Simulation summary

We ran rev-vdW-DF2 on an adlayer of NH on Al/Cu-terminated η2-CuAl(001) (axes b < c < a) (1.23 nm² cell) (remark: the surface itself rearranges; lies above a mixture of thinner and denser layers in rev-vdW-DF2) and found that its Φ at 2.4 adsorbates per nm² is 3.67 eV, its Bader net charge per adsorbed species (mean) at 2.4/nm² is -1.47 e, its Φ at 4.1 adsorbates per nm² is 3.44 eV, its Bader net charge per adsorbed species (mean) at 4.1/nm² is -1.48 e, its Φ at 6.5 adsorbates per nm² is 3.54 eV and its Bader net charge per adsorbed species (mean) at 6.5/nm² is -1.49 e.
When a free-standing [110] nanowire (d = 1.67 nm) of rhodium (Rh) (Fm3̄m) (43 atoms per repeat) is calculated with RPBE on rescaled r2SCAN geometries (remark: this method missed its lab check on elements' work functions), the work function Φ is 4.75 eV.